{"compound": "orthorhombic aluminum arsenide", "space_group": "Pbam", "method": "HSE06 hybrid DFT", "calculated min. direct gap [eV]": 2.34, "bandgap calculated with spin–orbit coupling (SOC) [eV]": 2.19, "lab value": "AlAs (F-43m): band gap 2.16 eV (298 K); AlAs (zincblende, F-43m): smallest direct gap 3.0 eV"}
{"compound": "tetragonal O5 Ti1 W1", "space_group": "P4/n", "method": "r2SCAN+U", "ρ_calc [g/cm3]": 5.50}
{"compound": "GdFeO3-type barium zirconium sulfide", "system": "elements: metals", "method": "r2SCAN+rVV10", "ΔE for the lowest-energy site swap of two unlike atoms [eV]": 3.81}
{"compound": "monoclinic Cd1 Mg1 P2 Sr1", "space_group": "P2₁/m", "method": "DFT (PBEsol)", "K0 [GPa]": 59}
{"compound": "rhombohedral B2 In1 Ir1 O6", "space_group": "R3̄", "method": "HSE06 hybrid DFT", "calculated band gap [eV]": 3.84}
{"compound": "rhombohedral Ba4 H24 K5 Li3 Mg4", "space_group": "R3m", "method": "r2SCAN meta-GGA", "formation enthalpy [eV per atom]": -0.42}
{"compound": "Cu6Ge5O14(SO4)", "space_group": "P1", "method": "r2SCAN+U", "mean atomic volume [Å3/atom]": 17.3}
{"compound": "triclinic B2 Ni1 O5 Zn1", "space_group": "P1̄", "method": "DFT (PBEsol)", "mean atomic volume [Å3/atom]": 9.4}
{"compound": "monoclinic O13 Ti2 V4", "space_group": "C2/m", "method": "r2SCAN meta-GGA", "shear modulus μ [GPa]": 73, "modulus of elasticity in tension [GPa]": 192}
{"compound": "monoclinic Ba1 F1 O4 P1 Zn1", "space_group": "P2₁/c", "method": "r2SCAN meta-GGA", "mean atomic volume [Å3/atom]": 14.9}
{"compound": "cubic C2 Hf1 Zr1", "space_group": "Fd3̄m", "method": "r2SCAN meta-GGA", "calculated band gap [eV]": 0.00}
{"compound": "orthorhombic Bi1 O7 Sn2 Y1", "space_group": "Imma", "method": "r2SCANh", "calculated band gap [eV]": 4.19}
{"compound": "monoclinic Hf1 Li4 Ni1 O6", "space_group": "C2", "system": "element: O", "method": "r2SCAN meta-GGA", "surface oxygen vacancy formation energy [eV]": 0.70}
{"compound": "tetragonal Cu1 Mg2 Sc1 Te4", "space_group": "I4̄", "method": "HSE06 hybrid DFT", "calculated band gap [eV]": 2.60}
{"compound": "(101)-oriented orthorhombic Bi1 Ca1 Sn2 surface", "space_group": "Cmcm", "method": "r2SCAN+rVV10", "electron work function [eV]": 3.84}
{"compound": "hexagonal Na1 Se2 Ta1", "space_group": "P6₃/mmc", "system": "Heᵢ defect", "method": "r2SCAN meta-GGA", "interstitial helium binding energy [eV]": -0.90, "volume change on inserting one He atom [Å3]": 7.5, "net cell magnetic moment change ΔM for one added He atom [μ_B]": 0.00}
{"compound": "rhombohedral Ca2 Hf3 N5", "space_group": "R3̄m", "method": "r2SCAN+rVV10", "magnetization M [μ_B/atom]": 0.00}
{"compound": "tetragonal Ca4 Gd1 N1 O4", "space_group": "I4/m", "method": "r2SCAN meta-GGA", "remark": "the magnetic order is undecided", "largest atomic magnetic moment [μ_B]": 6.88, "saturation magnetization [T]": 0.57, "magnetic energy difference ΔE = E_other − EFM (lowest-energy other order) [meV per magnetic atom]": 0.0}
{"compound": "trigonal La1 O3 Tl1", "space_group": "P3m1", "method": "r2SCAN meta-GGA", "formation enthalpy [eV per atom]": -2.15}
{"compound": "orthorhombic Al2 C1 S1", "space_group": "Pmc2₁", "method": "r2SCAN meta-GGA", "ρ_calc [g/cm3]": 2.67, "energy relative to competing phases [meV atom⁻¹]": 15, "energy of cohesion [eV per atom]": 5.14}
{"compound": "scheelite-type holmium orthovanadate", "method": "HSE06 hybrid DFT", "ρ_calc [g/cm3]": 6.68, "energy relative to competing phases [meV atom⁻¹]": 46}
{"compound": "trigonal Ba3 H18 K4 Li2 Mg3", "space_group": "P3̄m1", "method": "r2SCAN meta-GGA", "mean atomic volume [Å3/atom]": 14.9}
{"compound": "T′-lanthanum cuprate", "method": "r2SCAN+U+rVV10", "ρ_calc [g/cm3]": 6.75, "energy relative to competing phases [meV atom⁻¹]": -14, "lab value": "La2CuO4 (Cmce): density 7.03 g/cm³ (single crystal, annealed in N2)"}
{"compound": "orthorhombic Cu1 Li1 Zn4", "space_group": "Amm2", "method": "DFT (PBEsol)", "ρ_calc [g/cm3]": 7.06, "energy relative to competing phases [meV atom⁻¹]": 25, "Fermi-level density of states [per eV per atom]": 0.26}
{"compound": "orthorhombic P1 Rh1 Zn1", "space_group": "Pnma", "method": "r2SCAN meta-GGA", "formation enthalpy [eV per atom]": -0.43}
{"compound": "tetragonal gallium(III) telluride", "space_group": "I4̄", "method": "r2SCAN+rVV10", "shear modulus μ [GPa]": 19, "modulus of elasticity in tension [GPa]": 48}
{"compound": "hexagonal rubidium fluoride", "space_group": "P6₃/mmc", "method": "r2SCAN meta-GGA", "self-trapping energy for holes [eV]": 1.31, "hole polaron level depth (ε_pol − E_VBM) [eV]": 4.22, "hole polaron hopping barrier [eV]": 0.44}
{"compound": "W2SeS3", "space_group": "Pbcm", "method": "HSE06 hybrid DFT", "calculated min. direct gap [eV]": 1.81, "bandgap calculated with spin–orbit coupling (SOC) [eV]": 1.46}
{"compound": "orthorhombic Ga1 Na1 Ni2 O6", "space_group": "Pmm2", "method": "r2SCAN+U+rVV10", "shear modulus μ [GPa]": 34, "modulus of elasticity in tension [GPa]": 88}
{"compound": "trigonal Cl36 Cs12 Mg11 Os1", "space_group": "P3̄1m", "method": "HSE06 hybrid DFT", "bandgap calculated with spin–orbit coupling (SOC) [eV]": 3.57}
{"compound": "rhombohedral Ga3 O6 Rh1", "space_group": "R3̄", "method": "HSE06 hybrid DFT", "calculated min. direct gap [eV]": 3.75}
{"compound": "MgCd2Se3", "space_group": "Cmc21", "method": "r2SCAN+rVV10", "ρ_calc [g/cm3]": 4.88, "energy relative to competing phases [meV atom⁻¹]": 6, "energy of cohesion [eV per atom]": 3.06}